{"formula": "BN", "sg": "F-43m", "case": "B on N's site, charge -1, spin 1/2, about C3v symmetry, nucleus: B with 3 N at 1.57 to 1.59 Å and 1 B at 1.60 Å, 1.6 Å from the atom with the most spin, mean of 3 alike", "xc": "r²SCAN on HSE06 geometries", "remark": "in a test radical the isotropic part was over 25% off the all-electron value", "a_iso(¹¹B) [MHz]": 3.86, "b(¹¹B) (A∥ = a + 2b) [MHz]": 3.96}
{"formula": "O vacancy near the Si₄O₅N₂-on-Si(001) interface after S addition to the defect", "case": "0.3 Å into the amorphous Si4O5N2 from interface 1", "xc": "HSE06", "remark": "one site in one model; shallow levels aren't counted", "q for all EF within the Si band gap [e]": 0.00}
{"formula": "HfSSe(Se-Hf-S)/HfS₂ in AbC AbC stacking, HfSSe on top and its atoms listed from the bottom", "case": "sites lettered from the bottom, anions in capitals, strained to a common lattice", "xc": "r²SCAN+rVV10", "remark": "not checked against measurements", "valence band edge Ev at the zone centre relative to the vacuum above the top surface [eV]": -6.054, "layer 1 character of the valence-band maximum (bottom layer = 1) [%]": 0.00, "layer 2 character of the valence-band maximum (bottom layer = 1) [%]": 100, "E_CBM(M) − E_vac (top side) [eV]": -5.075, "share of the CBM partial charge density in layer 1 from the bottom [%]": 74, "share of the CBM partial charge density in layer 2 from the bottom [%]": 26}
{"formula": "cubic Al1 Mo3", "sg": "Pm3̄n, #223", "case": "V_Mo–He complex, He next to 10 Mo and 4 Al", "xc": "r2SCAN", "He vibrational energy ħω (lowest of three modes, frozen host lattice) [meV]": 33, "He LVM energy (middle of 3 modes, fixed host) [meV]": 62, "highest of the three localised-mode energies of helium (frozen host) [meV]": 62}
{"formula": "Si dangling bond with three Si back-bonds in the near-interface region of Si(001) covered by SiO₂", "case": "0.7 Å into the Si from interface 2, total charge 0, reaction: Si• + H2 → Si-H + H", "xc": "r²SCAN+rVV10", "remark": "one path at one site in one model; an end point may not be fully relaxed; the same calculation in HSE06 missed its lab check", "E(separated products) − E(separated reactants) [eV]": 1.22}
{"formula": "a-HfO₂/1L-MoS₂ heterostructure", "case": "Mo atom (bonded to 5 S at 2.36 to 2.40 Å and 1 Cl at 2.81 Å; bonded to the added Cl; 3.0 Å into the monolayer MoS2 from the other interface) at Cl on S's site with added H (charge 0; spin moment 2 μB; 0.5 Å into the monolayer MoS2 from the interface) in a stack", "xc": "PBEsol ΔSCF on HSE06+D3(BJ) geometries", "remark": "atoms' shifts narrowly missed their lab check; one small model of the interface", "initial-state part of the Mo 3d shift (relative to the mean line inside the monolayer MoS2 without the defect) [eV]": -0.62, "final-state (screening) part of the Mo 3d shift (relative to the mean line inside the monolayer MoS2 without the defect) [eV]": -0.09}
{"formula": "(101)-oriented alpha-cristobalite SiO₂ with 4.9 Q3 Si-OH surface sites per nm²", "case": "band of the O-H stretch of OH bonded to Hf (the 2nd highest in wavenumber of 3 such; one mode per cell) at the reacting site before the step Hf-O-H* + InMe3 → Hf-O-InMe2* + CH4 (earlier: HfCl4 binds at O-H and loses Cl as HCl, then H2O replaces the grafted group's Cl with OH, releasing HCl (three times)), 1.6 nm² cell", "xc": "r²SCAN+rVV10", "remark": "such values missed their lab check in r2SCAN+rVV10", "harmonic frequency [cm-1]": 3852, "anharmonic frequency (Morse estimate) [cm-1]": 3667, "ω_harm (D in place of H) [cm-1]": 2806}
{"formula": "c-Si", "case": "Au_Si–Se_Si complex, charge +1, spin 1, about C3v symmetry, nucleus: Si with 4 Si at 2.35 to 2.36 Å, 5.84 Å from the atom with the most spin, mean of 3 alike", "xc": "PBEsol on HSE06 geometries", "remark": "the ground state is unsure", "N↑ − N↓ in the atom's Voronoi cell [electrons]": 0.021}
{"formula": "zinc blende AlN co-doped with 25% Mg and 25% Ge on the cation sites", "case": "stress-free, one quasi-random Al24Mg12Ge12N48 cell", "xc": "r²SCAN+rVV10", "average Bader charge per Al atom [e]": 2.49, "average Bader charge per Ge atom [e]": 2.03, "average Bader charge per Mg atom [e]": 1.69, "average Bader charge per N atom [e]": -2.17}
{"formula": "reaction Rh(EtCp)(cod)* + O* → Rh(cyclo[C(CHCH3)CHCHCHCH])(cod)* + OH* on Rh(211)", "case": "cod: 1,5-cyclooctadiene", "xc": "harmonic transition-state theory on rev-vdW-DF2", "remark": "this method missed its lab check on barriers; an adsorbate's ring lies on the surface, and has nearly left its metal; the barrier may be far too high, as the path may not begin at the reactant's lowest pose", "log10 k_fwd (s⁻¹ per site, unit coverages) at 200 °C": -0.9, "log10 k_fwd (s⁻¹ per site, unit coverages) at 300 °C": 1.4, "log10 k_fwd (s⁻¹ per site, unit coverages) at 400 °C": 3.0}
{"formula": "cleavage of the In–O bond by NH₃ in water for the In(OH)₂(H₂O)-OIn(OH)₂(H₂O) cluster model of In₂O₃", "case": "3 further explicit waters, etchant at 1 mol/L, a path on which the metal first binds the new group", "xc": "ωB97M-V/SMD//B3LYP-D4", "remark": "this method missed its lab check; includes the metal's uptake of water; the metal may hold too few waters; forms with a further bridge, which can be much lower, were left out", "complexation free energy at 25 °C (reactant complex minus separated reactants) [kJ/mol]": -40.9, "Gibbs free energy change at 25 °C from the separated reactants to transition state 1 (In-N bond-forming step) [kJ/mol]": -22.0}
{"formula": "W(110)–amorphous HfO₂–W(110) junction with O added at an areal density of 6.2 nm⁻²", "case": "W atom (bonded to 1 N at 2.08 Å, 1 O at 2.37 Å and 6 W at 2.65 to 3.23 Å; bonded to the added N; in the electrode's outer plane) at N on O's site (1.3 Å outside the electrode's outer plane) in a stack", "xc": "r²SCAN ΔSCF", "remark": "atoms' shifts narrowly missed their lab check; one small model of the interface; the stack has a lower, rebuilt form", "XPS binding-energy shift of W 4f from the same atom's defect-free value [eV]": -0.01}
{"formula": "reaction TiCp2* → Ti(Cp)* + (Cp)* on Si/Ti-terminated Ti5Si3(0001)", "xc": "harmonic transition-state theory on RPBE//rev-vdW-DF2", "remark": "the program warned about an electronic state", "log10 of the forward rate constant in s⁻¹ at 200 °C": 8.6, "log10 of the forward rate constant in s⁻¹ at 300 °C": 9.4, "log10 of the forward rate constant in s⁻¹ at 400 °C": 10.0, "300 °C reverse rate constant per site at unit coverages, log10(k/s⁻¹)": 2.5}
{"formula": "polar orthorhombic (Pca21) Hf0.5Zr0.5O2 with Tm on 6.25% of the cation sites and compensating vacancies on 1.56% of the O sites", "case": "stress-free, one quasi-random Hf15Zr15Tm2O63 cell", "xc": "r²SCAN+rVV10", "average low-frequency dielectric constant at constant strain": 22.7, "ε11^S (static, a = long axis)": 19.7, "clamped static relative permittivity along b": 23.9, "εc at fixed strain (static, polar axis)": 24.4}
{"formula": "bare GaAs(110)", "case": "etch step (*As)2(*AsBr)GaBr → the surface without it + GaBr(g) (GaBr leaving; once the site has reacted with 1 Br2), 1.35 nm² cell", "xc": "HSE06-D3(BJ)//r²SCAN+rVV10", "remark": "not checked against measurements", "ΔE_rxn (to separated products) [eV]": 2.94, "E_des of the gaseous product [eV]": 1.28}
{"formula": "near-interfacial V_O in a stack of nitrided SiO₂ on the polar basal planes of 4H-SiC", "case": "0.6 Å into the amorphous SiO2 from interface 2, the C face, (000-1), of 4H-SiC against nitrided SiO2, total charge 0, reaction: Si-C + H2 → Si-H + H-C", "xc": "r2SCAN", "remark": "one path at one site in one model; may include a change elsewhere in the stack; not checked against measurements", "activation energy for the reverse reaction, Ea,r [eV]": 2.38}
{"formula": "F₂ adsorbed on the hydroxylated bixbyite In₂O₃ (111) surface (3.4 bridging OH nm⁻²)", "case": "coverage 0.56 per nm², intact", "xc": "rev-vdW-DF2//r²SCAN+rVV10", "remark": "not checked against measurements; partly dissociated, with a bond stretched by over 18%; at best metastable, as a reacted form is lower in r2SCAN+rVV10", "adsorbate binding energy Eb (more negative = stronger binding) [eV]": -0.76}
{"formula": "Pca2₁ HfO₂ with 6.25% La on cation sites, compensated by vacancies on 1.56% of O sites", "case": "(001) film at +1% biaxial strain, one quasi-random Hf30La2O63 cell, uniform polarization reversal with oxygen crossing the cation planes, through Pbcm", "xc": "HSE06 on r²SCAN+rVV10 geometries", "remark": "not checked against measurements", "transition-state energy for polarization switching, relative to the initial polar state [meV per formula unit]": 186.5}
{"formula": "zinc-blende CdTe", "sg": "F-43m", "case": "Ag on Cd's site next to P on Te's site, charge +2, Cs symmetry, atom: the defect's P, with 1 Ag and 2 Te as neighbours", "xc": "r2SCAN", "remark": "the structure may be metastable in r2SCAN", "Einstein wavenumber ν̃_E in the stiffest direction with the remaining atoms held fixed [cm-1]": 288, "Einstein wavenumber along the intermediate principal axis (all other atoms fixed) [cm-1]": 247, "lowest principal Einstein frequency of the atom with the rest of the lattice held fixed [cm-1]": 228}
{"formula": "monoclinic Ga₂O₃", "case": "S_O–V_O complex, charge +1, spin 1/2, on the O site with 3 Ga at a mean 1.91 Å and the O site with 3 Ga at a mean 1.91 Å, about C1 symmetry, nucleus: S with 3 Ga at 2.19 to 2.37 Å, part of the defect, 2.78 Å from the atom with the most spin", "xc": "r²SCAN on HSE06 geometries", "remark": "this charge is never the stable one; the isotropic part lacks core polarization", "isotropic hyperfine parameter a for ³³S [MHz]": 64.1, "uniaxial hyperfine constant (A∥ − a)/2 of sulfur-33 [MHz]": 6.20}
{"formula": "monoclinic ZrO2", "sg": "P21/c", "case": "interstitial C, net spin 1 μB at charge +3 and 0 μB at charge +2, in a metastable form at charge +2", "xc": "HSE06", "remark": "one charge is never the lowest (negative U); such values missed their lab check", "energy released on relaxing charge state +3 from the equilibrium geometry of charge state +2 to its own [eV]": 1.81, "HR factor, q = +3, starting at the q = +2 geometry": 39, "effective phonon frequency ħΩ for charge state +3 in the +3/+2 configuration coordinate diagram [meV]": 43, "energy released on relaxing charge state +2 from the equilibrium geometry of charge state +3 to its own [eV]": 1.72, "HR factor, q = +2, starting at the q = +3 geometry": 33, "effective phonon frequency ħΩ for charge state +2 in the +3/+2 configuration coordinate diagram [meV]": 48}
{"formula": "pristine InP(110)", "case": "N atom (bonded to 2 C and Hf, and to In of the surface) of intact adsorbed HfCp(NMe2)3, coverage 0.68 per nm²", "xc": "r²SCAN ΔSCF on r²SCAN+rVV10 geometries", "remark": "its lab check passed, but had no case like this", "N 1s binding energy (referenced to the vacuum level of the adsorbate-free surface, calibrated to one measured line) [eV]": 403.30}
{"formula": "Si₀.₅Ge₀.₅(100)-(2×1), with one Cl on each dimer atom", "case": "etch step (*Ge)(*Si)(*SiCl)GeCl + Cl(g) → (*Ge)(*SiCl)GeCl2 + *Si• (Cl• breaking the Ge-Si back bond, from the Ge side), at a site where one Ge atom starts bonded to Cl at 2.16, Si at 2.41, Si at 2.47, Ge at 2.44 Å, 1.22 nm² cell", "xc": "rev-vdW-DF2//r²SCAN+rVV10", "remark": "not checked against measurements; its electronic state is in doubt; one random arrangement of the alloy; other bonds change too; without the halogen atom's spin-orbit coupling", "reaction energy relative to the separated reactants [eV]": -1.33}
{"formula": "amorphous In-Zn oxide (In:Zn = 1:5)", "case": "Zn atom (bonded to 4 O; 3.33 Å from the defect) at an O vacancy (charge 0; the missing O was bonded to 2 In and 2 Zn; nearest metals In at 1.5 Å, Zn at 2.0 Å, In at 2.5 Å, Zn at 2.5 Å and Zn at 3.3 Å)", "xc": "HSE06 on r²SCAN geometries", "remark": "such values missed their lab check; a learned potential made the glass; includes a lasting rearrangement of the glass", "⁶⁷Zn quadrupolar coupling constant C_Q [MHz]": 20.6}